First-principles data

We ran WC on Pt5Ag in P4/mmm and found that its calculated VBM–CBM gap is 0.00 eV.

We ran HSE on TaSTe in F-43m (on the lattice of HfSTe) and found that its calculated VBM–CBM gap is 0.00 eV.

When MnSnS4 in P2/m (spin-restricted) is calculated with DFT-LDA, the calculated VBM–CBM gap is 0.00 eV.

When Pb7S5Se2 in R-3m (at 4 GPa) is calculated with r2SCAN-L, the calculated VBM–CBM gap is 0.44 eV.

When C4H9NO4Se in Pc is calculated with RS-DDH, the calculated VBM–CBM gap is 7.09 eV.

We ran PBE0@PBE on Ca2ZrSnO6 in Pm and found that its calculated VBM–CBM gap is 5.07 eV.

When LuNb2Al4 in I4/mmm is calculated with HSE, the calculated VBM–CBM gap is 0.00 eV.

When Ba2CaF6 in I4/mmm is calculated with GGA-PBEsol, the calculated VBM–CBM gap is 6.28 eV.

We ran r2SCAN0 on BaSc2HfO6 in P4/mmm (with the lattice vectors of BaAl2HfO6) and found that its calculated VBM–CBM gap is 3.82 eV.

We ran DFT-LDA on MgCdSe2 in P-6m2 and found that its calculated VBM–CBM gap is 0.00 eV.

We ran MN12-SX on C2H10N2OTe3W in P2_1/c and found that its calculated VBM–CBM gap is 1.93 eV.

We ran MS-B86bl on Pt8Cu in I4/mmm and found that its calculated VBM–CBM gap is 0.00 eV.

We ran r²SCAN on IrPd2Ge4 in P-1 (+1% strain applied along the [001] axis) and found that its calculated VBM–CBM gap is 0.00 eV.

When Ag2Al2S3Te in C2 (+1.6% strain applied along the [001] axis) is calculated with r²SCAN, the calculated VBM–CBM gap is 2.05 eV.

We ran HSE on In7P6Sb in Cm and found that its calculated VBM–CBM gap is 0.82 eV.

We ran r2SCAN+SOC on In4Ga3As6Sb in R3m and found that its calculated VBM–CBM gap is 0.00 eV.